First-principles data

When a-La₂O₃–Al₂O₃–ZrO₂ (50 mol% La₂O₃, 38.7 mol% Al₂O₃, 11.3 mol% ZrO₂) is calculated with r2SCAN+rVV10 (remark: a learned potential made the glass; this method failed its lab check; its conductivities tend to be low), the Allen-Feldman thermal conductivity (100 K) is 0.397 W/(m K), the Allen-Feldman thermal conductivity (150 K) is 0.542 W/(m K), the Allen-Feldman thermal conductivity (200 K) is 0.644 W/(m K), the Allen-Feldman thermal conductivity (250 K) is 0.714 W/(m K), the Allen-Feldman thermal conductivity (400 K) is 0.823 W/(m K) and the Allen-Feldman thermal conductivity (500 K) is 0.856 W/(m K). When a-Nb₂O₅–Ga₂O₃–SiO₂ (72.9 mol% Nb₂O₅, 14 mol% Ga₂O₃, 13.1 mol% SiO₂) is calculated with r2SCAN+rVV10 (remark: a learned potential made the glass; this method failed its lab check; its conductivities tend to be low), the Allen-Feldman thermal conductivity (100 K) is 0.394 W/(m K), the Allen-Feldman thermal conductivity (150 K) is 0.529 W/(m K), the Allen-Feldman thermal conductivity (200 K) is 0.623 W/(m K), the Allen-Feldman thermal conductivity (250 K) is 0.690 W/(m K), the Allen-Feldman thermal conductivity (400 K) is 0.807 W/(m K) and the Allen-Feldman thermal conductivity (500 K) is 0.846 W/(m K). When a-Si₀.₈₁Ba₀.₁₉O₀.₃N₁.₀₁ is calculated with r2SCAN+rVV10 (remark: a learned potential made the glass; this method failed its lab check; its conductivities tend to be low), the Allen-Feldman thermal conductivity (600 K) is 1.02 W/(m K). When a-HfO₂–SiO₂–La₂O₃ (72 mol% HfO₂, 22.2 mol% SiO₂, 5.8 mol% La₂O₃) is calculated with r2SCAN+rVV10 (remark: a learned potential made the glass; this method failed its lab check; its conductivities tend to be low), the Allen-Feldman thermal conductivity (600 K) is 0.851 W/(m K). We ran r2SCAN+rVV10 on a-Al₀.₇₄Si₀.₂₆O₁.₃₈N₀.₁₇ (remark: a learned potential made the glass; this method failed its lab check; its conductivities tend to be low) and found that its Allen-Feldman thermal conductivity (600 K) is 1.65 W/(m K). We ran r2SCAN+rVV10 on amorphous C64Si36 at 2.861 g/cm³ (remark: a learned potential made the glass; this method failed its lab check; its conductivities tend to be low) and found that its Allen-Feldman thermal conductivity (100 K) is 0.500 W/(m K), its Allen-Feldman thermal conductivity (150 K) is 0.810 W/(m K), its Allen-Feldman thermal conductivity (200 K) is 1.04 W/(m K), its Allen-Feldman thermal conductivity (250 K) is 1.19 W/(m K), its Allen-Feldman thermal conductivity (400 K) is 1.44 W/(m K) and its Allen-Feldman thermal conductivity (500 K) is 1.52 W/(m K). We ran r2SCAN+rVV10 on a-HfO₂–BaO (89 mol% HfO₂, 11 mol% BaO) (remark: a learned potential made the glass; this method failed its lab check; its conductivities tend to be low) and found that its Allen-Feldman thermal conductivity (100 K) is 0.377 W/(m K), its Allen-Feldman thermal conductivity (150 K) is 0.511 W/(m K), its Allen-Feldman thermal conductivity (200 K) is 0.613 W/(m K), its Allen-Feldman thermal conductivity (250 K) is 0.689 W/(m K), its Allen-Feldman thermal conductivity (400 K) is 0.810 W/(m K) and its Allen-Feldman thermal conductivity (500 K) is 0.848 W/(m K). When amorphous Hf61Si39 oxide is calculated with r2SCAN+rVV10 (remark: a learned potential made the glass; this method failed its lab check; its conductivities tend to be low), the Allen-Feldman thermal conductivity (100 K) is 0.339 W/(m K), the Allen-Feldman thermal conductivity (150 K) is 0.463 W/(m K), the Allen-Feldman thermal conductivity (200 K) is 0.554 W/(m K), the Allen-Feldman thermal conductivity (250 K) is 0.622 W/(m K), the Allen-Feldman thermal conductivity (400 K) is 0.740 W/(m K) and the Allen-Feldman thermal conductivity (500 K) is 0.781 W/(m K). We ran r2SCAN+rVV10 on amorphous Zr61Sr39 oxide (remark: a learned potential made the glass; this method failed its lab check; its conductivities tend to be low) and found that its Allen-Feldman thermal conductivity (100 K) is 0.435 W/(m K), its Allen-Feldman thermal conductivity (150 K) is 0.579 W/(m K), its Allen-Feldman thermal conductivity (200 K) is 0.677 W/(m K), its Allen-Feldman thermal conductivity (250 K) is 0.743 W/(m K), its Allen-Feldman thermal conductivity (400 K) is 0.843 W/(m K) and its Allen-Feldman thermal conductivity (500 K) is 0.873 W/(m K). We ran r2SCAN+rVV10 on a-ZrO₂–La₂O₃–Y₂O₃ (63.9 mol% ZrO₂, 19 mol% La₂O₃, 17 mol% Y₂O₃) (remark: a learned potential made the glass; this method failed its lab check; its conductivities tend to be low) and found that its Allen-Feldman thermal conductivity (600 K) is 0.967 W/(m K). We ran r2SCAN+rVV10 on a-O₄₅.₄₅Si₃₆.₃₆N₁₈.₁₈ (remark: a learned potential made the glass; the cells have voids; this method failed its lab check; its conductivities tend to be low) and found that its Allen-Feldman thermal conductivity (100 K) is 0.426 W/(m K), its Allen-Feldman thermal conductivity (150 K) is 0.630 W/(m K), its Allen-Feldman thermal conductivity (200 K) is 0.779 W/(m K), its Allen-Feldman thermal conductivity (250 K) is 0.889 W/(m K), its Allen-Feldman thermal conductivity (400 K) is 1.09 W/(m K) and its Allen-Feldman thermal conductivity (500 K) is 1.16 W/(m K). We ran r2SCAN+rVV10 on a-Ta₂O₅–La₂O₃–Al₂O₃ (60 mol% Ta₂O₅, 24 mol% La₂O₃, 16 mol% Al₂O₃) (remark: a learned potential made the glass; this method failed its lab check; its conductivities tend to be low) and found that its Allen-Feldman thermal conductivity (600 K) is 0.828 W/(m K). When a-Hf₀.₆₂Si₀.₃₈O₁.₆₉N₀.₂₁ is calculated with r2SCAN+rVV10 (remark: a learned potential made the glass; this method failed its lab check; its conductivities tend to be low), the Allen-Feldman thermal conductivity (600 K) is 0.810 W/(m K). We ran r2SCAN+rVV10 on a-Ga₂₈Se₇₂ (at.%) (remark: a learned potential made the glass; this method failed its lab check; its conductivities tend to be low) and found that its Allen-Feldman thermal conductivity (100 K) is 0.152 W/(m K), its Allen-Feldman thermal conductivity (150 K) is 0.163 W/(m K), its Allen-Feldman thermal conductivity (200 K) is 0.168 W/(m K), its Allen-Feldman thermal conductivity (250 K) is 0.170 W/(m K), its Allen-Feldman thermal conductivity (400 K) is 0.173 W/(m K) and its Allen-Feldman thermal conductivity (500 K) is 0.173 W/(m K). We ran r2SCAN+rVV10 on amorphous Si52Al34La14 oxynitride with 10% N (remark: a learned potential made the glass; this method failed its lab check; its conductivities tend to be low) and found that its Allen-Feldman thermal conductivity (600 K) is 1.03 W/(m K). We ran r2SCAN+rVV10 on amorphous Sb55Ge8S37 (remark: a learned potential made the glass; this method failed its lab check; its conductivities tend to be low) and found that its Allen-Feldman thermal conductivity (600 K) is 0.162 W/(m K). When amorphous Ge37Sb19Se44 is calculated with r2SCAN+rVV10 (remark: a learned potential made the glass; this method failed its lab check; its conductivities tend to be low), the Allen-Feldman thermal conductivity (100 K) is 0.158 W/(m K), the Allen-Feldman thermal conductivity (150 K) is 0.168 W/(m K), the Allen-Feldman thermal conductivity (200 K) is 0.172 W/(m K), the Allen-Feldman thermal conductivity (250 K) is 0.174 W/(m K), the Allen-Feldman thermal conductivity (400 K) is 0.176 W/(m K) and the Allen-Feldman thermal conductivity (500 K) is 0.177 W/(m K). We ran r2SCAN+rVV10 on a-B₃₇C₃₁H₃₂ (ρ = 2.208 g/cm³) (remark: a learned potential made the glass; the glass is under strong stress; this method failed its lab check; its conductivities tend to be low) and found that its Allen-Feldman thermal conductivity (600 K) is 1.91 W/(m K). When amorphous In14Ge11Te75 is calculated with r2SCAN+rVV10 (remark: a learned potential made the glass; this method failed its lab check; its conductivities tend to be low), the Allen-Feldman thermal conductivity (100 K) is 0.122 W/(m K), the Allen-Feldman thermal conductivity (150 K) is 0.126 W/(m K), the Allen-Feldman thermal conductivity (200 K) is 0.128 W/(m K), the Allen-Feldman thermal conductivity (250 K) is 0.128 W/(m K), the Allen-Feldman thermal conductivity (400 K) is 0.129 W/(m K) and the Allen-Feldman thermal conductivity (500 K) is 0.129 W/(m K). When a-Ta₂O₅–La₂O₃–Al₂O₃ (79 mol% Ta₂O₅, 14 mol% La₂O₃, 7 mol% Al₂O₃) is calculated with r2SCAN+rVV10 (remark: a learned potential made the glass; this method failed its lab check; its conductivities tend to be low), the Allen-Feldman thermal conductivity (600 K) is 0.741 W/(m K). When a-P₁₅Te₅₀S₃₅ (at.%) is calculated with r2SCAN+rVV10 (remark: a learned potential made the glass; this method failed its lab check; its conductivities tend to be low), the Allen-Feldman thermal conductivity (100 K) is 0.122 W/(m K), the Allen-Feldman thermal conductivity (150 K) is 0.129 W/(m K), the Allen-Feldman thermal conductivity (200 K) is 0.131 W/(m K), the Allen-Feldman thermal conductivity (250 K) is 0.133 W/(m K), the Allen-Feldman thermal conductivity (400 K) is 0.134 W/(m K) and the Allen-Feldman thermal conductivity (500 K) is 0.135 W/(m K). We ran r2SCAN+rVV10 on a-Al₀.₅₃Mg₀.₄₇O₁.₁₄N₀.₀₉ (remark: a learned potential made the glass; this method failed its lab check; its conductivities tend to be low) and found that its Allen-Feldman thermal conductivity (100 K) is 0.605 W/(m K), its Allen-Feldman thermal conductivity (150 K) is 0.944 W/(m K), its Allen-Feldman thermal conductivity (200 K) is 1.19 W/(m K), its Allen-Feldman thermal conductivity (250 K) is 1.36 W/(m K), its Allen-Feldman thermal conductivity (400 K) is 1.64 W/(m K) and its Allen-Feldman thermal conductivity (500 K) is 1.73 W/(m K). When amorphous Sb50As17Se24S9 is calculated with r2SCAN+rVV10 (remark: a learned potential made the glass; this method failed its lab check; its conductivities tend to be low), the Allen-Feldman thermal conductivity (600 K) is 0.171 W/(m K). We ran r2SCAN+rVV10 on amorphous Sn73Al27 oxide (remark: a learned potential made the glass; this method failed its lab check; its conductivities tend to be low) and found that its Allen-Feldman thermal conductivity (600 K) is 1.01 W/(m K). When a-Si₀.₇₂Ca₀.₁₇Y₀.₁₁O₁.₂₉N₀.₃₂ is calculated with r2SCAN+rVV10 (remark: a learned potential made the glass; this method failed its lab check; its conductivities tend to be low), the Allen-Feldman thermal conductivity (600 K) is 1.02 W/(m K). We ran r2SCAN+rVV10 on a-B₅₇Si₄₃ (ρ = 2.421 g/cm³) (remark: a learned potential made the glass; this method failed its lab check; its conductivities tend to be low) and found that its Allen-Feldman thermal conductivity (600 K) is 0.905 W/(m K). When amorphous Zn45In34Sn21 oxide is calculated with r2SCAN+rVV10 (remark: a learned potential made the glass; this method failed its lab check; its conductivities tend to be low), the Allen-Feldman thermal conductivity (600 K) is 0.903 W/(m K). When a-B₄₂N₃₆Si₂₂ (ρ = 2.821 g/cm³) is calculated with r2SCAN+rVV10 (remark: a learned potential made the glass; this method failed its lab check; its conductivities tend to be low), the Allen-Feldman thermal conductivity (100 K) is 0.435 W/(m K), the Allen-Feldman thermal conductivity (150 K) is 0.719 W/(m K), the Allen-Feldman thermal conductivity (200 K) is 0.953 W/(m K), the Allen-Feldman thermal conductivity (250 K) is 1.14 W/(m K), the Allen-Feldman thermal conductivity (400 K) is 1.47 W/(m K) and the Allen-Feldman thermal conductivity (500 K) is 1.59 W/(m K). We ran r2SCAN+rVV10 on a-Ga₃₀Ge₂₅Te₁₂Se₃₃ (at.%) (remark: a learned potential made the glass; this method failed its lab check; its conductivities tend to be low) and found that its Allen-Feldman thermal conductivity (600 K) is 0.229 W/(m K). When amorphous Ge34Sb34Se32 is calculated with r2SCAN+rVV10 (remark: a learned potential made the glass; this method failed its lab check; its conductivities tend to be low), the Allen-Feldman thermal conductivity (600 K) is 0.181 W/(m K). We ran r2SCAN+rVV10 on a-SiO₂–B₂O₃–P₂O₅ (61.1 mol% SiO₂, 25.7 mol% B₂O₃, 13.2 mol% P₂O₅) (remark: a learned potential made the glass; this method failed its lab check; its conductivities tend to be low) and found that its Allen-Feldman thermal conductivity (600 K) is 0.851 W/(m K). We ran r2SCAN+rVV10 on a-Ge₂₆Se₅₇S₁₇ (at.%) (remark: a learned potential made the glass; this method failed its lab check; its conductivities tend to be low) and found that its Allen-Feldman thermal conductivity (100 K) is 0.128 W/(m K), its Allen-Feldman thermal conductivity (150 K) is 0.136 W/(m K), its Allen-Feldman thermal conductivity (200 K) is 0.140 W/(m K), its Allen-Feldman thermal conductivity (250 K) is 0.142 W/(m K), its Allen-Feldman thermal conductivity (400 K) is 0.144 W/(m K) and its Allen-Feldman thermal conductivity (500 K) is 0.145 W/(m K).